| Compound | Symmetry | Case | Functional | Remark | Result |
|---|---|---|---|---|---|
| orthorhombic WP | - | (100) surface plane, 5.8 Å thin film | PBE | - | surface energy σ 2.2 J/m² |
| Pd | Fm-3m | Ga substituting for Pd, 1 in 27 | RPBE | doubtful: it includes the strain energy of another functional's geometry | energy of substitution -2.2 eV |